* orthorhombic Pca2₁ HfO₂, +1% biaxially strained (011) film, homogeneous polarization reversal, O ions traversing the metal planes, Pbcm path: r2SCAN (remark: the same calculation in r2SCAN+rVV10 missed its lab check; real films switch at far lower fields) intrinsic coercive field for forward switching, from the steepest slope of the energy path 18.0 MV/cm, ideal coercive field from the steepest point of the switching energy profile, backward 18.0 MV/cm
* InGaZnO₄ (amorphous, quench rate = 270 K/ps), O atom (bonded to 3 In; 3.82 Å from the defect) at an O vacancy holding two H (charge 0; as two H on metals; the missing O was bonded to 2 In, 1 Ga and 1 Zn; nearest metals Ga at 1.8 Å, In at 2.2 Å, In at 2.3 Å, Zn at 2.3 Å and In at 3.6 Å): HSE06 on r2SCAN geometries (remark: such values missed their lab check; a learned potential made the glass; the sign means little, as η is near 1) ¹⁷O NMR quadrupolar coupling parameter C_Q -4.21 MHz